{"formula": "orthorhombic Zr2N", "sg": "Pnnm", "xc": "HISS", "volume [Å³/atom]": 16}
{"formula": "tetragonal MgCdSe2", "sg": "P4/mmm", "xc": "rSCAN", "volume [Å³/atom]": 22}
{"formula": "GaAlN2", "sg": "Cm", "case": "+2.25% uniaxial strain along [100]", "xc": "r2SCAN", "static dielectric constant": 9}
{"formula": "AgSbSe", "sg": "Pnma", "xc": "HSE06", "calculated smallest direct gap [eV]": 0.621, "hole mass (harmonic mean over directions) [m_e]": 0.171}
{"formula": "palmierite-type Ba3Nb2O8", "sg": "R-3m", "xc": "HSE06", "calculated band gap [eV]": 6.1}
{"formula": "beta-TiCu3", "case": "[010] axis strained uniaxially by -2%", "xc": "r2SCAN", "remark": "without LO-TO splitting", "highest zone-center phonon [cm-1]": 277}
{"formula": "MgAuZn2", "sg": "I-4m2", "xc": "WC", "density of states within about 0.2 eV of the Fermi level [states/eV per atom]": 0.244, "mean Fermi velocity [10⁵ m/s]": 10.71}
{"formula": "trigonal RbScGeBr6", "sg": "P312", "xc": "mBEEF", "formation energy [eV/atom]": -1.6}
{"formula": "Pd5Pt3Si4", "sg": "I-42m", "xc": "LDA", "density of states within about 0.4 eV of the Fermi level [states/eV per atom]": 0.373}
{"formula": "hexagonal Zr4SeS", "sg": "P-6m2", "xc": "PBEsol", "calculated band gap [eV]": 0.0}
{"formula": "tetragonal Li2ZnGeS4", "sg": "I-42m", "xc": "r2SCAN+SOC", "remark": "doubtful", "electron effective mass [m_e]": 0.42}
{"formula": "HfCu4Ga", "sg": "F-43m", "xc": "PBEsol+SOC", "formation energy [eV/atom]": -0.1}
{"formula": "NbGa3", "sg": "I4/mmm", "case": "+0.8% uniaxial strain along [001]", "xc": "r2SCAN", "lattice constant a [Å]": 3.787, "lattice constant c [Å]": 8.791, "density [g/cm³]": 7.958, "mean distance to the nearest neighbour [Å]": 2.678, "shortest distance from Ga to its first shell of neighbours [Å]": 2.678, "longest distance from Ga to its first shell of neighbours [Å]": 2.901, "measured": "unstrained NbGa3 (D022, I4/mmm): a = 3.78, c = 8.71 Å"}
{"formula": "Cs2VI3F", "sg": "Immm", "case": "+2% uniaxial strain along [010]", "xc": "PBEsol", "density of states within about 0.2 eV of the Fermi level [states/eV per atom]": 0.402, "spin polarisation near the Fermi level [%]": 100, "largest spin moment on one atom [μB]": 2.317, "energy relative to the unstrained cell [meV/atom]": 1.419, "uniaxial stress, positive in tension [GPa]": 0.729}
{"formula": "rock-salt TiN", "sg": "Fm-3m", "case": "+1% biaxial strain in the (111) plane", "xc": "r2SCAN", "lowest optical phonon at the zone centre (negative if imaginary) [cm⁻¹]": 505.2}
{"formula": "ZrZnCu4", "sg": "F-43m", "xc": "r2SCAN", "density [g/cm³]": 8.385, "mean distance to the nearest neighbour [Å]": 2.565, "lattice constant a [Å]": 6.878, "mean distance from the Zn site to its 16 nearest neighbours [Å]": 2.882}